Computed values

1. F dopant at the O site of amorphous Ga-Zn-O with cation ratio Ga:Zn = 1:1, at an O site originally bonded to Ga at 1.92 Å, Ga at 1.96 Å, Zn at 2.00 Å, Zn at 2.21 Å: hybrid DFT (HSE06) (remark: a learned potential made the glass; not checked against measurements; one site in one model; the ion has left its site, so it's more like an interstitial near a neutral vacancy) transition level below conduction band (+1/-1) -0.46 eV
2. an O vacancy holding one H in amorphous In-Ga oxide (In:Ga = 1:2), mean over 5 sites with 1 In + 2 Ga around the site: hybrid DFT (HSE06) (remark: a learned potential made the glass; not checked against measurements; the RPA puts such levels lower in energy; some of its traps are shallow in r2SCAN, and may ionise in a larger cell) transition level below conduction band (+1/-1) -0.59 eV, transition level below conduction band (+1/-1, after any downhill hop at each charge) -0.75 eV